With HSE06-D3(BJ)//r2SCAN+rVV10, we obtain for the reaction Y-O-H* + Zr(NMe2)4 → Y-O-Zr(NMe2)3* + HNMe2 (next cycle's ligand exchange; following O-H* + YCp3 → O-Y(C5H5)2* + CpH and then O-Y(C5H5)2* + H2O → O-Y(C5H5)(OH)* + CpH and then O-Y(C5H5)(OH)* + H2O → O-Y(OH)2* + CpH; the grafted Y is bonded to three O and one OH of the surface) on α-cristobalite SiO2(101) with 4.9 single silanols per nm² (1.63 nm² cell) (remark: not checked against measurements; a surface group had already gained or lost an atom, unlike in the equation; the starting fragment isn't quite the equation's) an adsorption energy E<sub>ads</sub> of the reactant (negative = exothermic) of -1.89 eV, an E<sub>rxn</sub> (non-interacting reactants to non-interacting products) of -1.41 eV, a net energy change for adsorption plus surface reaction, starting from separated reactants and excluding product desorption of -2.31 eV and an energy cost of releasing the product molecule from the surface into the gas phase of 0.90 eV.